At the HSE06 level, CaAu₂Cl₄ [I4/mcm, No. 140] shows a formation energy per atom of -1.22 eV/atom.